Computed values

When Al3Ga5SSe7 in P3m1, no. 156 (sheared by +3% between the [11-20] and [0001] axes) is calculated with rev-vdW-DF2, the hole mass (harmonic mean over directions) is 0.341 m_e, the energy relative to the unstrained cell is 0.590 meV/atom and the shear stress is 0.261 GPa.

We ran TASK on the yttrium tungsten oxide YWO4 in Cmmm, no. 65 and found that its density of states within about 0.2 eV of the Fermi level is 0.394 states/eV per atom.

When Ta3TiCr2Pt2 in I4mm is calculated with DFT-PBEsol (remark: without LO-TO splitting), the highest zone-center phonon is 282 cm⁻¹.

When the In-Sc-Pt-Ga compound InScPt2Ga2 in P-3m1, no. 164 is calculated with DFT-PBEsol, the volume is 17.0 Å³ per atom.

When the Pt-Fe compound PtFe5 in C2/m, no. 12 (magnetic ordering: ferromagnetic) is calculated with DFT-HSE06, the theoretical band gap is 0.00 eV.

When thiocarbamide (CH4N2S) in Pmc2_1, no. 26 (at 4 GPa) is calculated with MVS, the theoretical smallest direct gap is 3.794 eV.

When W2S2TeSe in Imm2 is calculated with PET-MAD-S 1.6 (machine-learned potential), the formation energy is -0.57 eV per atom.

When BaPdAuGa in R3m (on the lattice of BaPdCuGa) is calculated with TPSS, the theoretical band gap is 0.00 eV.

When the manganese nickel fluoride MnNiF6 in R-3, no. 148 is calculated with DFT-PBEsol (remark: doubtful), the electron effective mass is 1.51 electron masses.

We ran DFT-HSE06 on the Ir-In compound IrIn2 in Fddd, no. 70 (uniaxial ε_[100] = -2.25%, ε⊥ = 0) and found that its density of states within about 0.4 eV of the Fermi level is 0.388 states/eV per atom, its energy relative to the unstrained cell is 6.711 meV/atom and its uniaxial stress, positive in tension is -4.883 GPa.

In experiments on unstrained AgGaS2 (chalcopyrite, I-42d), the band gap is 2.7 eV (298 K). We ran GW (G0W0 from HSE06) on tetragonal silver gallium disulfide (biaxial ε∥ = +1.6%, (100) plane) and found that its theoretical band gap is 2.53 eV.

We ran DFT-PBEsol on CoAu2SnIn in P3m1 (spins alternating (10-10) planes) and found that its density of states within about 0.4 eV of the Fermi level is 0.721 states/eV per atom, its largest spin moment on one atom is 0.748 μB and its energy relative to the ferromagnetic start is 3.31 meV per Co atom.

When the magnesium cadmium zinc oxide Mg2CdZnO4 in P3m1, no. 156 (biaxial ε∥ = +2.4%, (0001) plane) is calculated with DFT-HSE06, the theoretical smallest direct gap is 2.260 eV and the hole mass (harmonic mean over directions) is 1.194 m_e.

We ran r2SCAN+D3(BJ) on 1T-niobium(IV) sulfide and found that its volume is 19.2 Å³ per atom.

We ran DFT-HSE06 on Cd2GeSe4 in I-42m, no. 121 and found that its theoretical smallest direct gap is 2.389 eV and its hole mass (harmonic mean over directions) is 0.747 m_e.

When the indium aluminum antimonide InAl2Sb3 in Imm2, no. 44 is calculated with DFT (LDA), the volume is 30.0 Å³ per atom.